{"compound": "CaPd6In", "space_group": "P-6m2", "method": "r2SCAN", "plasma frequency [eV]": 3.71, "rms Fermi velocity [×10⁵ m/s]": 3.54, "resistivity times mean free path [×10⁻¹⁶ Ω m²]": 15.1, "lowest plasma frequency [eV]": 3.53, "highest plasma frequency [eV]": 4.04, "resistivity times mean free path along best axis [×10⁻¹⁶ Ω m²]": 11.7}